GGA-PBEsol gives wurtzite Zn0.67Mg0.33O doped with Sn (4.17% of cation sites), charge-compensated by cation vacancies (4.17% of cation sites) (zero external stress, single Zn28Mg16Sn2O48 SQS cell, concerted ferroelectric switching via layered hexagonal geometry) (remark: not checked against measurements) an activation barrier for ferroelectric switching of 22.9 meV per formula unit, an energy of the switched state relative to the initial state, with the dopant sites unchanged of -3.6 meV per formula unit and a switched charge density along c divided by two (Ps) of 69.7 μC/cm². r2SCAN+rVV10 gives wurtzite AlN co-doped with Be (4.17% of cation sites) and Zr (4.17% of cation sites) (zero external stress, single Al44Be2Zr2N48 SQS cell, concerted ferroelectric switching via layered hexagonal geometry) (remark: not checked against measurements) an activation barrier for ferroelectric switching of 203.8 meV per formula unit, an energy of the switched state relative to the initial state, with the dopant sites unchanged of -0.6 meV per formula unit and a switched charge density along c divided by two (Ps) of 132.1 μC/cm². GGA-PBEsol gives polar Pca2₁ ZrO2 with cation-site fractions of 6.25% Y and 6.25% V (cell relaxed to zero stress, single Zr28Y2V2O64 SQS, all units switched together via the tetragonal structure) (remark: not checked against measurements; probably an upper bound) an activation barrier for ferroelectric switching of 8.4 meV per formula unit. DFT-LDA gives polar Pca2₁ ZrO2 with cation-site fractions of 3.12% Mg and 3.12% Mo (stress-free, single Zr30MgMoO64 special quasirandom structure, collective polarization reversal through the Pbcm intermediate with oxygen crossing the cation planes) (remark: not checked against measurements) an activation barrier for ferroelectric switching of 126.4 meV per formula unit, an energy of the switched state relative to the initial state, with the dopant sites unchanged of -0.8 meV per formula unit and a switched charge density along c divided by two (Ps) of 67.2 μC/cm².